First-principles data

Cr3As7 (space group Im-3m) by r²SCAN => density 7.17 g/cc, energy above the convex hull of competing phases 274 meV per atom, cohesive energy of the solid 3.03 eV/atom
YIn2N3 (space group Cmc21) by r²SCAN => density 6.10 g/cc, energy above the convex hull of competing phases 83 meV per atom, cohesive energy of the solid 4.52 eV/atom
MnCa3AsF5 (space group R-3m) by r2SCAN+U => density 3.58 g/cc, energy above the convex hull of competing phases 70 meV per atom
FeVSiO5 (space group P4122) by r2SCAN+U => density 3.97 g/cc
PbF2 (space group P41212) by r²SCAN => density 7.63 g/cc, energy above the convex hull of competing phases 48 meV per atom, cohesive energy of the solid 4.03 eV/atom; vs observed: PbF2 (phase not stated): density = 8.44 g/cm³ (298 K), cohesive energy = 3.51 eV per atom (heats of formation)
CuZrO3 (space group P21) by r²SCAN => density 5.99 g/cc, energy above the convex hull of competing phases 53 meV per atom, cohesive energy of the solid 6.12 eV/atom
NaSbSe2 (space group C2/c) by r2SCAN+rVV10 => density 4.76 g/cc, energy above the convex hull of competing phases -55 meV per atom, cohesive energy of the solid 3.08 eV/atom; vs observed: NaSbSe2 (β, NaCl type, high-temperature modification, Fm-3m): density = 4.68 g/cm³ (directly measured, not X-ray density)
Be2CoH5 (space group I4) by r²SCAN => density 2.95 g/cc, energy above the convex hull of competing phases 213 meV per atom, cohesive energy of the solid 2.87 eV/atom
AgP3 (space group I-42d), no spin by r2SCAN+rVV10 => density 4.33 g/cc, cohesive energy of the solid 3.36 eV/atom; vs observed: AgP3 (phase not stated): density = 3.881 g/cm³
Mg5B2 (space group Pmmm) by r²SCAN => density 2.04 g/cc, energy above the convex hull of competing phases 81 meV per atom, cohesive energy of the solid 2.99 eV/atom, density of states at the Fermi energy 0.27 per eV per atom
RhInSb2 (space group P1) by r2SCAN+rVV10 => density 7.86 g/cc, energy above the convex hull of competing phases 62 meV per atom, cohesive energy of the solid 3.88 eV/atom, density of states at the Fermi energy 0.17 per eV per atom
Pb4Pd4CoZr4 (space group P-43m) by r²SCAN => density 10.23 g/cc, energy above the convex hull of competing phases 80 meV per atom, cohesive energy of the solid 4.75 eV/atom, density of states at the Fermi energy 0.21 per eV per atom
CuGa2O4 (copper(II) gallate) (space group Pmma) by r2SCAN+U => density 6.16 g/cc; vs observed: CuGa2O4 (spinel, Fd-3m): density = 6.17 g/cm³ (X-ray density)
RbAu (rubidium auride) (space group P63/mmc) by r²SCAN => density 5.58 g/cc, cohesive energy of the solid 2.31 eV/atom; vs observed: RbAu (CsCl type, Pm-3m): density = 6.78 g/cm³
FeMn3Hf2 (space group R-3m) by r²SCAN => density 10.49 g/cc, energy above the convex hull of competing phases 72 meV per atom, cohesive energy of the solid 4.65 eV/atom, density of states at the Fermi energy 0.86 per eV per atom
NbTiAg2S4 (space group P21/m) by r2SCAN+rVV10 => density 5.21 g/cc, energy above the convex hull of competing phases 81 meV per atom, cohesive energy of the solid 4.75 eV/atom, density of states at the Fermi energy 0.21 per eV per atom
Ta6ScGe (space group Pm) by r²SCAN => density 13.55 g/cc, energy above the convex hull of competing phases 43 meV per atom, cohesive energy of the solid 7.17 eV/atom, density of states at the Fermi energy 1.01 per eV per atom
FeLiSeS (space group Pna21) by r2SCAN+rVV10 => density 3.41 g/cc, energy above the convex hull of competing phases 3 meV per atom, cohesive energy of the solid 3.93 eV/atom
AlPtBiSe4 (space group P21/m) by r2SCAN+rVV10 => density 6.64 g/cc, energy above the convex hull of competing phases 74 meV per atom, cohesive energy of the solid 3.89 eV/atom
Hf3Se2S (space group P4/mmm) by r²SCAN => density 8.89 g/cc, energy above the convex hull of competing phases 494 meV per atom, cohesive energy of the solid 5.47 eV/atom, density of states at the Fermi energy 0.56 per eV per atom
NiMgCuO3 (space group Cm) by r2SCAN+U => density 5.69 g/cc, energy above the convex hull of competing phases 46 meV per atom
AlInO3 (space group C2/m) by r2SCAN+rVV10 => density 5.39 g/cc, cohesive energy of the solid 5.58 eV/atom
VNb2N3 (space group P63/mmc) by r²SCAN => density 7.54 g/cc, energy above the convex hull of competing phases 42 meV per atom, cohesive energy of the solid 6.62 eV/atom, density of states at the Fermi energy 0.32 per eV per atom
Ga2Mg2O3 (space group C2/m) by r²SCAN => density 4.71 g/cc, energy above the convex hull of competing phases 63 meV per atom, cohesive energy of the solid 4.67 eV/atom, density of states at the Fermi energy 0.05 per eV per atom